Simulation summary

Formula  Symmetry  Theory  Mean atomic volume [Å^3/atom]
KCu2VS4  Ama2  r²SCAN  22.1
LuZr2Co  #63  PBEsol  20.1